Calculated properties

| crystal | space group | system | theory | remark | result |
|---|---|---|---|---|---|
| Cl6 Cs1 In1 K1 Y1 | R3 | - | r2SCAN+D3(BJ) | doubtful: it includes the strain energy of another functional's geometry | heat of formation -2.23 eV atom⁻¹ |
| nickel copper sulfide (NiCuS₂) | P4̄m2 | - | rVV10 | - | calculated density 4.419 g/cm³; mean nearest-neighbour distance 2.277 Å; cell parameter a 3.840 Å; c-axis lattice parameter 4.749 Å; ⟨d⟩ from the Cu site to its 4 NNs 2.277 Å |
| Pb2 S5 Se1 Zn4 | R3m | - | PET-MAD-S 1.6 (machine-learned potential) | - | minimum optical phonon frequency ω_min at the Γ point (imaginary modes negative) -33.69 cm⁻¹ |
| Nb3As | Pm-3n | - | r2SCAN+SOC | - | DOS within ~0.2 eV of EF 0.503 states/eV per atom |
| orthorhombic OsB2 | Pmmn | -1% biaxial strain in the (001) plane | HSE06 | - | DOS within ~0.2 eV of EF 0.131 states/eV per atom; energy relative to the unstrained structure 4.286 meV per atom; average in-plane stress (tensile positive) -7.751 GPa |
| Hf4Ni | I4/m | at 6 GPa | PBEsol | - | minimum optical phonon frequency ω_min at the Γ point (imaginary modes negative) 56.50 cm⁻¹ |
| Ti-Rh compound Ti₂Rh | I4/mmm | - | AM05 | without LO-TO splitting | ω_max(Γ) 348 cm⁻¹ |
| CdSbSe3 | R-3 | - | HSE06+D3(BJ) | - | effective mass of electrons 0.15 m0 |
| Ca-Eu-Sn compound CaEu₃Sn₈ | P3̄m1 | - | HISS | doubtful: it relaxed to a cell whose proportions differ from the given one's by over 8% | computed energy gap 0.00 eV |
| Mo-Pt compound MoPt₃ | P4/mmm | - | LDA | - | heat of formation -0.29 eV atom⁻¹ |
| yttrium indium bismuth carbide (Y₆InBiC₂) | Fm3̄m | - | r2SCAN | - | DOS within ~0.4 eV of EF 0.428 states/eV per atom; ω_max(Γ) of the simulation cell 467.5 cm⁻¹ |
| ZrTe2 | R-3m | -1% biaxial strain in the (0001) plane | HSE06+D3(BJ) | without LO-TO splitting | ω_max(Γ) 238 cm⁻¹ |